Calculated properties

[r2SCAN+rVV10] LaCl3(10-10) slab, top La atom (originally bonded to 8 Cl), 1.96 nm² cell: Bader atomic charge of La = 2.14 e, shortest bond length between the La atom and the surface = 2.87 Å
[r2SCAN+rVV10] LaF3(0001) slab, top La atom (originally bonded to 9 F) carrying 1 TMEDA (TMEDA = tetramethylethylenediamine), 1.33 nm² cell: Bader atomic charge of La = 2.38 e, total Bader charge of the ligands = 0.10 e, outward relaxation of the La atom = 0.15 Å, shortest bond length between the La atom and the surface = 2.45 Å, number of unbroken bonds between the La atom and the surface = 9